First-principles data

PBEsol run on Al4 Mn1 Ru5 (110) surface (space group P4/mmm, #123), 6.3 Å thick film finished: magnetic moment per atom = 0.3 μ_B/atom
r²SCAN+rVV10 run on Fe1 Ga1 Pt3 (space group C2/c, #15) finished: magnetic moment per atom = 0.8 μ_B/atom
HSE06 run on Zr3Fe (space group Cmcm), (100) surface, 8.1 Å film finished: magnetic moment per atom = 0.2 μ_B/atom
v2-sregTM run on Fe1 Ge1 Mn1 N1 V1 (space group Fmmm, #69) finished: magnetic moment per atom = 0.8 μ_B/atom
HSE06 run on Ge2 Mn1 Zr1 (101) surface (space group P4/nmm, #129), 10.4 Å thick film finished: magnetic moment per atom = 1.0 μ_B/atom
PBEsol run on YMn2GeSi (space group I4mm), (100) surface, 3.9 Å film finished: magnetic moment per atom = 1.1 μ_B/atom
vdW-DF-cx run on F6 Sr1 V1 Zn1 (11-20) surface (space group P312, #149), 5.4 Å thick film finished: magnetic moment per atom = 0.3 μ_B/atom
r2SCAN run on Ni1 Pd4 (001) surface (space group I4/mmm, #139), 9.3 Å thick film (remark: doubtful: two programs disagree under PBEsol) finished: magnetic moment per atom = 0.4 μ_B/atom